| formula | system | theory | result |
|---|---|---|---|
| clean AlAs (110) facet | reaction Ga(C2H5)3(g) → Ga(C2H5)2* + C2H5* (dissociative adsorption; Ga(C2H5)2 goes to the As atom and C2H5 to the Al atom) at two bonded surface atoms (bare Al and bare As), in-plane supercell area 1.36 nm² | r2SCAN+rVV10 | q_Bader of the reacting As atom at the TS -1.90 e; q_Bader of the reacting Al atom at the TS 2.17 e; q_Bader of the reacting Ga atom at the TS 1.18 e; q_Bader of the reacting C atom at the TS -0.75 e |
| otherwise clean GaAs(110) under +1.5% in-plane strain | reaction H* + H* → H2(g) (recombinative desorption) at two bonded surface atoms (Ga-H and As-H), in-plane supercell area 1.39 nm² | r2SCAN+rVV10 | q_Bader of the reacting As atom at the TS -0.56 e; q_Bader of the reacting Ga atom at the TS 0.79 e |
| otherwise bare GaAs(110) | reaction CH3* + H* → CH4(g) (recombinative desorption) at two bonded surface atoms (Al-CH3 and As-H), in-plane supercell area 1.35 nm² | r2SCAN+rVV10 | q_Bader of the reacting As atom at the TS -0.67 e; q_Bader of the reacting Al atom at the TS 2.13 e; q_Bader of the reacting H atom at the TS -0.12 e; q_Bader of the reacting C atom at the TS -0.62 e |